First-principles data

a-InGaZnO4, Ga atom (bonded to 4 O at 1.84 to 1.87 Å) (the 2nd highest in coupling of 3 such), pristine, quenched model 8 by HSE06 on r²SCAN geometries (remark: such values missed their lab check; a learned potential made the glass) → ⁷¹Ga quadrupole coupling constant (C_Q) 10.3 MHz
amorphous In-Ga-Zn-O (In:Ga:Zn = 2:1:3), Ga atom (bonded to 5 O; to 4 O without the defect; 3.83 Å from the defect) at an O vacancy holding one H (charge -1; as H on metal; the missing O was bonded to 2 In and 2 Zn; nearest metals Zn at 1.9 Å, In at 1.9 Å, Zn at 2.3 Å, In at 2.6 Å and Zn at 3.7 Å) by HSE06 on r²SCAN geometries (remark: such values missed their lab check; a learned potential made the glass; it may ionize in a larger cell; metals trap two of the electrons, and in HSE06 such forms are almost never as stable as charge +1; the sign means little, as η is near 1) → ⁷¹Ga quadrupole coupling constant (C_Q) -9.5 MHz
a-Ga2O3, Ga atom (bonded to 5 O; to 6 O without the defect; 2.24 Å from the defect) at an O vacancy holding two H (charge 0; as two H on metals; the missing O was bonded to 4 Ga; nearest metals Ga at 1.8 Å, Ga at 2.1 Å, Ga at 2.2 Å, Ga at 2.3 Å and Ga at 3.2 Å) by r2SCAN meta-GGA (remark: such values missed their lab check; a learned potential made the glass) → ⁷¹Ga quadrupole coupling constant (C_Q) -19.6 MHz, quadrupole asymmetry parameter η 0.20
amorphous In-Ga-Zn-O (In:Ga:Zn = 1:3:2), Ga atom (bonded to 4 O at 1.83 to 1.89 Å), pristine, quenched model 4 by LAK on r²SCAN geometries (remark: such values missed their lab check; a learned potential made the glass) → ⁷¹Ga quadrupole coupling constant (C_Q) 13.9 MHz